{"formula": "monoclinic HfO2", "sg": "P21/c", "case": "vacancy–W defect pair (V_Hf–W_Hf), charge -1, spin 1/2, about C1 symmetry", "xc": "r²SCAN on HSE06 geometries", "remark": "this charge is never the stable one", "N↑ − N↓ summed over all Hf atoms [electrons]": -0.03, "N↑ − N↓ summed over all O atoms [electrons]": 1.02, "N↑ − N↓ summed over all W atoms [electrons]": 0.00}
{"formula": "ordered Hf0.5Zr0.5O2", "sg": "Pc", "case": "Ti–La defect pair (Ti_Hf–La_Zr), polar orthorhombic phase, Hf and Zr in alternate (001) planes, charge 0, spin 1/2, about C1 symmetry", "xc": "r²SCAN on HSE06 geometries", "remark": "a lower, rearranged state exists", "N↑ − N↓ summed over all Hf atoms [electrons]": 0.00, "N↑ − N↓ summed over all La atoms [electrons]": 0.02, "N↑ − N↓ summed over all O atoms [electrons]": 1.03, "N↑ − N↓ summed over all Ti atoms [electrons]": -0.02, "N↑ − N↓ summed over all Zr atoms [electrons]": -0.02}